r²SCAN+rVV10 run on freestanding (011)-oriented Hf0.5Zr0.5O2 thin film 8 cation layers thick, cut from the ferroelectric orthorhombic Pca2_1 phase, polar axis c, Hf and Zr in alternate planes, with 1 × (O²⁻ added on the positive face and O²⁻ taken off on the negative face) per 37 Å² cell (remark: not checked against measurements; includes the effect of the field from its faces' net charge; it may have no barrier to the lower form; only metastable) finished: excess stress per surface in the direction of the 5.25 Å cell edge (positive values tensile) = -2.06 N/m, surface excess stress per side of the slab, at right angles to the 5.25 Å cell axis (negative if compressive) = 5.70 N/m, magnitude of the excess shear stress per face along the 5.25 Å cell edge = 0.26 N/m